First-principles data

With HSE12, we obtain for a neutral nitrogen vacancy (V_N) (site 2 of 4) in Hf3 N8 Zr5 (P1̄, triclinic) (simulation box of 32 atoms) a near-Fermi-level density of states (DOS, window half-width ≈ 0.4 eV) of 0.259 states/eV per atom.
Calculations on a lithium substitutional on tin (Li_Sn) in paolovite (Pd₂Sn) (1/8 substitution) with DFT-r2SCAN yield a near-Fermi-level density of states (DOS, window half-width ≈ 0.4 eV) of 0.298 states/eV per atom.